Computed values

1. HfTa2Nb3N6 (space group P-6m2), Zr substituting for Ta, 1 in 8: DFT-PBEsol average DOS within approximately ±0.4 eV of the Fermi level 0.245 states/eV per atom
2. cubic BaZrO3 (space group Pm-3m), Gd substituting for Ba, 25% Gd: RS-DDH (remark: doubtful) net spin magnetisation per cell 7 μB, largest local magnetic moment (spin contribution) 6.847 μB
3. D019 Fe₃Ge: PBEsol+DMFT long-time d-shell moment in the paramagnet (maximum over sites) 1.588 μB, maximum short-time (τ = 0) d-shell moment 2.246 μB
4. Mg₂Eu, (101̄0) slab, thickness ≈ 11 Å, Ca substituted for the outermost Eu: BEEF-vdW magnetization M 1.23 μB per atom
5. ScInAlN₃ (space group C2/c, #15), neutral Al antisite on the In site, periodic cell with 36 atoms: DFT-PBEsol calculated width of the largest electronic gap close to E_F 1.925 eV, calculated occupied-unoccupied gap 1.925 eV
6. Na2LiTaS4 (space group P-42m), neutral Li vacancy, 32-atom cell: DFT-r2SCAN net spin magnetisation per cell 0.999 μB, largest local magnetic moment (spin contribution) 0.137 μB
7. Nd₂Cu₂Cd (space group Cmmm, #65): DFT-PBEsol magnetization M 1.48 μB per atom
8. Pt₂SSe₂Te (space group P2₁, #4), free-standing 2D crystal, 1-layer: rev-vdW-DF2 (remark: doubtful) electron effective mass m* 0.64 m_e
9. MgAs2 (space group Pna21): DFT-PBEsol ΔE_f -0.24 eV/atom
10. La₄N₂O (space group R3̄m, #166): DFT-PBEsol elastic constant C33 92.10 GPa, elastic constant C44 6.94 GPa, Voigt-Reuss-Hill Poisson ratio ν_VRH 0.356
11. NpIrSn (space group P6̄2m, #189): DFT (LDA) average DOS within approximately ±0.4 eV of the Fermi level 2.161 states/eV per atom, spin polarization around the Fermi energy 83.58 %, largest local magnetic moment (spin contribution) 3.159 μB
12. RhPt₂ (space group I4/mmm, #139), neutral Rh vacancy, periodic cell with 27 atoms: DFT-PBEsol average DOS within approximately ±0.4 eV of the Fermi level 1.483 states/eV per atom
13. CaZn3Al (space group I4mm), (100) surface, 6.2 Å film: r2SCAN+D3(BJ) surface energy 1.23 J m-2
14. BiGa₂AlN₄ (space group Ama2, #40): DFT-HSE06 calculated energy gap 0.91 eV
15. AgSn(101) (space group I4/m, #87), film 8.9 angstroms in thickness: N12 (remark: doubtful: it includes the strain energy of another functional's geometry) surface energy 0.41 J m-2
16. ZrCu₆Ga₆ (space group C2/m, #12), neutral Ga antisite on the Cu site (site 1 of 2), 26-atom simulation cell, with respect to the elemental phases: BEEF-vdW (remark: doubtful: it includes the strain energy of another functional's geometry) formation energy 0.80 eV
17. Cs2IrOCl5 (space group Cmcm), neutral Ir vacancy, 36-atom cell: DFT-r2SCAN net spin magnetisation per cell 5 μB, largest local magnetic moment (spin contribution) 0.886 μB
18. IrPd3Al4 (space group R3), Pt substituting for Ir, 1 in 4: r2SCAN+SOC (remark: doubtful: it includes the strain energy of another functional's geometry) substitution energy E_sub -0.56 eV
19. Sc₃PdO (space group I4/mcm, #140): SevenNet-l3i5 (machine-learned potential) lowest zone-centre optic mode frequency (negative when imaginary) 17.08 cm^-1
20. AgHS(110) (space group Ama2, #40), film 4.3 angstroms in thickness: HSE12s ionization potential 6.06 eV
21. Ca₂Pt₆Si₃ (space group P31m, #157), In substituting for Si, 1/9 substitution: r2SCAN+D3(BJ)-ATM average DOS within approximately ±0.4 eV of the Fermi level 0.359 states/eV per atom
22. NiPdSe₂ (space group Pnnm, #58): DFT-r2SCAN average volume per atom 17.1 A^3/atom
23. Sc₆SbS₄ (space group P2₁/m, #11), Pb substituting for Sb, 1/4 substitution: DFT (LDA) average DOS within approximately ±0.4 eV of the Fermi level 0.633 states/eV per atom
24. kesterite Cu2ZnSnSe4 (space group I-4), Li substituting for Cu (site 1 of 2), 1 in 8: AM05 (remark: doubtful: it includes the strain energy of another functional's geometry) substitution energy E_sub -1.61 eV